DFT results

MACE-MPA-0 (machine-learned potential) run on ordered In0.8Al0.2N (space group R3m) finished: shear modulus (VRH average) = 51.74 GPa, Young's modulus (Voigt–Reuss–Hill average) = 136.3 GPa, elastic stiffness coefficient c11 = 202.1 GPa, elastic stiffness coefficient c12 = 84.61 GPa, elastic stiffness coefficient c13 = 75.36 GPa, elastic stiffness coefficient c33 = 250.4 GPa
PET-OMAD-S (machine-learned potential) run on HfZrCN (space group P4/mmm) finished: shear modulus (VRH average) = 160.9 GPa, Young's modulus (Voigt–Reuss–Hill average) = 393.7 GPa, elastic stiffness coefficient c11 = 443.9 GPa, elastic stiffness coefficient c12 = 174.3 GPa, elastic stiffness coefficient c13 = 90.96 GPa, elastic stiffness coefficient c33 = 530.9 GPa